formula; space group; theory; refractive index extrapolated to infinite wavelength; electronic part of the relative permittivity (ε_el); refractive index at a wavelength of 589 nm; long-wavelength refractive-index anisotropy; birefringence at a wavelength of 589 nm; photon energy hν at the 1 per micron onset of direct absorption [eV]
potassium nickel sulfide KNi₂S₃; R3̄m; r2SCAN shifted to the HSE06 gap; 3.01; 9.04; 2.95; 0.906; 0.707; 1.51
Ag₃Cl₂F; I4/mmm; r2SCAN shifted to the HSE06 gap; 2.00; 4.01; 2.06; 0.019; 0.024; 4.19